Simulation summary

[LAK on r2SCAN geometries] amorphous InGaZnO4, O atom (bonded to 1 In, 2 Ga and 1 Zn; 2.58 Å from the defect) at an O vacancy holding one H (charge -1; as H on metal; the missing O was bonded to 1 In, 1 Ga and 1 Zn; nearest metals In at 1.5 Å, Ga at 1.6 Å, Ga at 2.6 Å, Ga at 3.5 Å and Ga at 3.6 Å) (remark: such values missed their lab check; a learned potential made the glass; the structure isn't a minimum in HSE06; metals trap two of the electrons, and in HSE06 such forms are almost never as stable as charge +1): ¹⁷O quadrupolar coupling constant C_Q = 2.57 MHz